DFT results

Ni-Al compound Ni₅Al₃ [Cmmm, No. 65], +2% biaxial strain in the (100) plane, other dimensions held
functional: PET-OMat-S (machine-learned potential)
elastic strain energy: 10.11 meV per atom
direction-averaged in-plane stress σip (positive for tension): 6.611 GPa

CaIn₂S₃O [Cm, No. 8], on the lattice of CaBi2S3O
functional: r2SCAN meta-GGA
lowest optical-branch frequency at the BZ center (negative for an imaginary mode): -74.04 cm⁻¹

Nb-Ni-Rh-Al compound Nb₂Ni₃RhAl₆ [I4mm, No. 107]
functional: SG4
average DOS within approximately ±0.4 eV of the Fermi level: 0.481 states/eV per atom

Al₂AsSb [R3m, No. 160]
functional: DFT (PBEsol)
ΔEf: -0.24 eV per atom

barium calcium telluride Ba₃CaTe₄ [Cmmm, No. 65], +1% biaxial strain in the (001) plane
functional: DFT (PBEsol)
remark: without LO-TO splitting
highest optical phonon frequency at Γ: 154 cm⁻¹

Mo6CoCu [Pm-3]
functional: HSE06 hybrid DFT
total magnetic moment per atom: 0.39 μB/atom

AgF (silver monofluoride) [P6₃/mmc, No. 194], +2.4% biaxial strain in the (0001) plane, other dimensions held
functional: DFT (PBEsol)
remark: without LO-TO splitting
highest optical phonon frequency at Γ: 303 cm⁻¹

Mg-Zr-Zn compound Mg₂ZrZn₆ [P6/mmm, No. 191]
functional: HSE06 hybrid DFT
computed E_gap: 0.00 eV